Computed values

barium calcium carbonate [P2$_{1}$/m]; DFT-HSE06; calculated band gap 6.71 eV
Ho3Rh9Sn3Si2 [P-62m]; DFT-r2SCAN (remark: 4f levels left out); calculated band gap 0.00 eV
Sr$_{2}$MnNbO$_{6}$ [I4/m]; r2SCAN+U; calculated band gap 0.82 eV
CdIn$_{4}$Sb$_{4}$Se [R3m]; HSE06+D3; calculated band gap 0.48 eV
hexagonal elpasolite Cs$_{2}$NaAlF$_{6}$ [R$\bar{3}$m]; DFT-HSE06; calculated band gap 9.20 eV
double perovskite Sr$_{2}$ScSbO$_{6}$ [P2$_{1}$/c]; evGW0; calculated band gap 6.88 eV
Rb$_{2}$NiF$_{4}$ [I4/mmm]; DFT-HSE06; calculated band gap 6.25 eV
Al$_{15}$VW$_{8}$O$_{48}$ [P312]; DFT-HSE06; calculated band gap 2.50 eV
Bi$_{3}$SbTe$_{6}$ [P2$_{1}$/m]; r2SCAN+rVV10; calculated band gap 0.75 eV
GeSiO4 [P3121]; DFT-HSE06; calculated band gap 6.49 eV
potassium telluride [Fm$\bar{3}$m]; DFT-HSE06; calculated band gap 2.99 eV
alpha-sodium molybdate; DFT-HSE06; calculated band gap 6.14 eV [experiment: optical gap = 4.57 eV (absorption edge from [F(R)hv]^2 plot, UV-Vis diffuse reflectance)]